Calculated properties

Task: estimate the RPBE//rev-vdW-DF2 result for conversion of the ring species cyclo[CH(CH3)CH2CH2CH2CH2]* to cyclo[C(CH3)CH2CH2CH2CH2]* with release of H* onto Rh(111) (remark: the reactant is unbound in this method, so this means little).
Answer: activation barrier from the adsorbed reactant 1.19 eV

Q: What does RPBE//rev-vdW-DF2 give for the dissociation of adsorbed AlCl3 into adsorbed AlCl2 and Cl on Mo(321) (remark: it probably has a faster way to split)?
A: The activation barrier from the adsorbed reactant is 0.16 eV and the energy of the transition state relative to the gas-phase reactant is -2.08 eV.

Q: What does r²SCAN+rVV10//rev-vdW-DF2 give for the reaction SiN(CH3)2* → N(CH3)2* + Si* on Si-terminated NiSi2(111) (remark: the same calculation in rev-vdW-DF2 missed its lab check)?
A: The activation barrier from the adsorbed reactant is 0.77 eV.

Task: estimate the r²SCAN+rVV10//rev-vdW-DF2 result for the reaction Ru(C2H5)Cp(CO)2* → Ru(C2H5)Cp(CO)* + CO* on Ru(10-11) (remark: the same calculation in rev-vdW-DF2 missed its lab check; the saddle is mainly another motion than the bond's breaking).
Answer: activation barrier from the adsorbed reactant 0.19 eV and energy of the transition state relative to the gas-phase reactant -3.71 eV

Q: What does rev-vdW-DF2 give for SiF3I* → SiF2I* + F* on the Si-terminated CoSi2(111) surface (remark: this method missed its lab check; a lower path, on which other bonds change too, may exist)?
A: The activation barrier from the adsorbed reactant is 1.02 eV and the energy of the transition state relative to the gas-phase reactant is 0.70 eV.

Task: estimate the r²SCAN+rVV10//rev-vdW-DF2 result for the reaction CH3CCH2* → CH2CCH2* + H* on Mo/N-terminated β-Mo2N(001) (remark: the same calculation in rev-vdW-DF2 missed its lab check).
Answer: activation barrier from the adsorbed reactant 0.27 eV

Q: What does optB88-vdW//rev-vdW-DF2 give for the reaction SiC* → C* + Si* on Si-terminated NbSi2(10-12) (remark: the same calculation in rev-vdW-DF2 missed its lab check)?
A: The activation barrier from the adsorbed reactant is 1.39 eV.

Q: What does RPBE//rev-vdW-DF2 give for the reaction AlH3(N(CH3)3)* → AlH2(N(CH3)3)* + H* on Al/Ni-terminated NiAl(110) precovered with 4.3 CO per nm² (0.94 nm² cell)?
A: The activation barrier from the adsorbed reactant is 0.12 eV, the energy of the transition state relative to the gas-phase reactant is -0.71 eV and the energy of the transition state less that on the clean surface, both relative to the gas is 0.24 eV.

Task: estimate the RPBE//rev-vdW-DF2 result for the reaction AlH(CH2CHCH2)* → AlH* + CH2CHCH2* on Al/Ir-terminated IrAl(110).
Answer: activation barrier from the adsorbed reactant 0.60 eV

Q: What does r²SCAN+rVV10//rev-vdW-DF2 give for the decomposition of surface-bound CHNH2 to surface-bound NH2 and CH on silicon-terminated tetragonal WSi2(112) (remark: the same calculation in rev-vdW-DF2 missed its lab check; the surface itself rearranges)?
A: The activation barrier from the adsorbed reactant is 0.61 eV.

Task: estimate the optB88-vdW//rev-vdW-DF2 result for MoO(OH)Cl2(ads) → MoOCl2(ads) + OH(ads) on hexagonal MoSi2(10-11) (Si termination) (remark: the same calculation in rev-vdW-DF2 missed its lab check).
Answer: activation barrier from the adsorbed reactant 0.32 eV

Q: What does rev-vdW-DF2 give for the Ir(211) surface step *Ir(acac)2 → *Ir(CH3C(O)CC(CH3)O)(acac) + *H (acac: acetylacetonate) (remark: this method missed its lab check)?
A: The activation barrier from the adsorbed reactant is 0.77 eV.

Q: What does rev-vdW-DF2 give for the surface reaction H2O(ads) → OH(ads) + H(ads) on C49-TiSi2(021) with Si termination (lattice parameters a < c < b) (remark: this method missed its lab check; the surface itself rearranges)?
A: The activation barrier from the adsorbed reactant is 0.19 eV and the energy of the transition state relative to the gas-phase reactant is -0.21 eV.

Q: What does optB88-vdW//rev-vdW-DF2 give for the dissociation of SiI2N(C(CH3)(NCH3))(CH3)* into Me-amd* and SiI2* on Co/Si-terminated CoSi(100) (Me-amd: N,N'-dimethylacetamidinate) (remark: the same calculation in rev-vdW-DF2 missed its lab check; further bonds break past the saddle)?
A: The activation barrier from the adsorbed reactant is 0.12 eV.

Task: estimate the r²SCAN+rVV10//rev-vdW-DF2 result for the reaction CH3NH2* → CH3* + NH2* on Si-terminated PtSi(011) (axes b < a < c) (remark: the same calculation in rev-vdW-DF2 missed its lab check).
Answer: activation barrier from the adsorbed reactant 1.81 eV and energy of the transition state relative to the gas-phase reactant 0.05 eV

Task: estimate the RPBE//rev-vdW-DF2 result for the elementary step SiClF3* → SiF3* + Cl* on the Ru/Si-terminated (110) surface of RuSi in the CsCl structure type (remark: the reactant is unbound in this method, so this means little).
Answer: activation barrier from the adsorbed reactant 1.01 eV